{"compound": "MoZnF6", "system": "freestanding sheet", "method": "DFT (PBEsol)", "calculated widest gap near the Fermi level [eV]": 2.944, "calculated gap between filled and empty levels [eV]": 0.043}
{"compound": "RuHf2Si2", "space_group": "C2/m, No. 12", "system": "neutral hafnium vacancy defect (16-fold site), 30-atom cell", "method": "DFT (PBEsol)", "density of states within about 0.4 eV of the Fermi level [states/eV per atom]": 0.526}
{"compound": "Zn6Cu5Pd(010) surface", "space_group": "Cmmm, No. 65", "system": "5.7 Å film", "method": "DFT (PBEsol)", "surface energy [J/m2]": 1.53}
{"compound": "Ru2Sc3Mg", "space_group": "P4/mmm, No. 123", "method": "DFT (PBEsol)", "remark": "doubtful", "density of states within about 0.2 eV of the Fermi level [states/eV per atom]": 0.626}
{"compound": "Al5Ni2Co2Rh(110) surface", "space_group": "P4/mmm, No. 123", "system": "8.1 Å film", "method": "HSE06 hybrid DFT", "calculated band gap [eV]": 0.00}
{"compound": "Au3Rb2CsAs2", "space_group": "R-3m, No. 166", "method": "HSE06 hybrid DFT", "calculated band gap [eV]": 1.85}
{"compound": "In2GaAs3", "space_group": "C2221", "system": "(110) surface, 5.7 Å film", "method": "HSEsol", "calculated band gap [eV]": 0.83}
{"compound": "PdLaGeN(100) surface", "space_group": "P4/nmm, No. 129", "system": "7.9 Å film", "method": "DFT (PBEsol)", "surface energy [J/m2]": 1.14}
{"compound": "Co2RhNb2(100) surface", "space_group": "P4/mbm, No. 127", "system": "13.5 Å film", "method": "BEEF-vdW", "remark": "doubtful: it includes the strain energy of another functional's geometry", "surface energy [J/m2]": 2.67}
{"compound": "Pd14FeNb", "space_group": "P4/mmm, No. 123", "system": "gold dopant on a palladium site (site 4 of 5), 1 in 28", "method": "BEEF-vdW", "density of states within about 0.4 eV of the Fermi level [states/eV per atom]": 1.001, "spin polarisation near the Fermi level [%]": -12.24, "net spin moment of the cell [μB]": 8.187, "largest spin moment on one atom [μB]": 3.233}
{"compound": "BiTeSe4", "space_group": "P-1", "system": "sheet, 2 layers", "method": "rVV10", "work function [eV]": 5.83}
{"compound": "LaIBr", "space_group": "P21/m, No. 11", "method": "HSE06+D3(BJ)", "volume [Å³/atom]": 34.3}
{"compound": "Sn4Ni2Co(110) surface", "space_group": "C2/m, No. 12", "system": "3.8 Å film", "method": "r2SCAN+rVV10", "remark": "doubtful: it includes the strain energy of another functional's geometry", "surface energy [J/m2]": 1.23}
{"compound": "B11 AuTi", "space_group": "P4/nmm, No. 129", "method": "TM", "density of states within about 0.4 eV of the Fermi level [states/eV per atom]": 0.578}
{"compound": "AgNi2Sc", "space_group": "P4/mmm, No. 123", "method": "DFT (PBEsol)", "density of states within about 0.4 eV of the Fermi level [states/eV per atom]": 0.405}
{"compound": "ordered Sr0.5Ca0.5RuGe", "space_group": "P4mm, No. 99", "system": "neutral calcium vacancy defect, 24-atom cell, from the pure elements", "method": "LAK", "remark": "doubtful: it includes the strain energy of another functional's geometry", "formation energy [eV]": 1.85}
{"compound": "Ga10Rh3IrBa2", "space_group": "Cm, No. 8", "method": "MACE-MPA-0 (machine-learned potential)", "volume [Å³/atom]": 20.4}
{"compound": "Sn4TiS2Se8", "space_group": "P3m1, No. 156", "system": "neutral sulfur-on-selenium antisite (site 2 of 8), 60-atom cell", "method": "rVV10", "remark": "doubtful: the cells may differ in a second way, such as a distortion that only some of them made, so their differences needn't come from the stated change", "calculated gap between filled and empty levels [eV]": 0.191}
{"compound": "ZrNi2Ge2", "space_group": "I4/mmm, No. 139", "system": "zinc dopant on a germanium site, 1 in 10", "method": "r2SCAN+rVV10+SOC", "remark": "doubtful: it includes the strain energy of another functional's geometry", "substitution energy [eV]": 0.96}
{"compound": "Al4Ir5Hf", "space_group": "P4/mmm, No. 123", "system": "ruthenium dopant on an iridium site (13-fold site), 1 in 20", "method": "r2SCAN meta-GGA", "lattice constant a [Å]": 2.982, "lattice constant c [Å]": 15.91, "mean distance from the doped site to its 13 nearest neighbours [Å]": 2.808, "change in volume per atom [%]": -0.001}
{"compound": "Cr4SnS8", "space_group": "F-43m", "method": "TM", "magnetic moment [μB/atom]": 0.35}
{"compound": "Ga3ZnIr4Ca2", "space_group": "P-4m2, No. 115", "system": "neutral iridium-on-zinc antisite, 40-atom cell, from the pure elements", "method": "r2SCAN meta-GGA", "formation energy [eV]": 1.23}
{"compound": "yttrium scandate(001) surface", "space_group": "Pnma, No. 62", "system": "8.1 Å film", "method": "HSE12", "remark": "doubtful: it includes the strain energy of another functional's geometry", "surface energy [J/m2]": 1.49}
{"compound": "SnPb4Se4Te", "space_group": "Cm, No. 8", "method": "HSE06 hybrid DFT", "shortest distance between two atoms [Å]": 3.016}
{"compound": "Sn4Cu2Ag", "system": "slab model of the (10-11) surface, about 7 Å thick (on the ordered crystal's own axes)", "method": "DFT (PBEsol)", "calculated band gap [eV]": 0.00}
{"compound": "ullmannite-type BiIrTe(001) surface", "system": "13.0 Å film", "method": "r2SCAN+SOC", "remark": "doubtful: it includes the strain energy of another functional's geometry", "surface energy [J/m2]": 0.88}
{"compound": "In3NiRh2Mg3(10-10) surface", "space_group": "P-62m, No. 189", "system": "19.6 Å film", "method": "r2SCAN+rVV10", "density of states within about 0.2 eV of the Fermi level [states/eV per atom]": 0.429}
{"compound": "Ba2TbSbO6", "space_group": "Fm-3m", "method": "HSEsol", "calculated band gap [eV]": 4.13}
{"compound": "TlKCl2", "space_group": "R3m, No. 160", "method": "DFT (PBEsol)", "remark": "without LO-TO splitting", "highest zone-center phonon [cm-1]": 160}
{"compound": "AuBa2", "space_group": "I4/mmm, No. 139", "system": "strontium dopant on a barium site, 1 in 18", "method": "HSE06 hybrid DFT", "density of states within about 0.4 eV of the Fermi level [states/eV per atom]": 0.805}
{"compound": "SnCl2", "space_group": "C2/m", "system": "sheet, 2 layers", "method": "HSE06 hybrid DFT", "electron affinity [eV]": 3.50}
{"compound": "La2AsSe", "space_group": "I41/amd, No. 141", "method": "DFT (PBEsol)", "elastic constant C33 [GPa]": 181.3, "elastic constant C44 [GPa]": 24.66, "Poisson's ratio (Hill average)": 0.268, "longitudinal speed of sound in a polycrystal [km/s]": 4.499, "transverse speed of sound in a polycrystal [km/s]": 2.535, "elastic Debye temperature [K]": 276.9}